Calculated properties

formula; system; method; net spin population on the first reactant fragment
the transition state of the gas-phase abstraction In(CH3)3 + O → In(CH2)(CH3)2 + OH; triplet path; ωB97X-D3(BJ); 1.36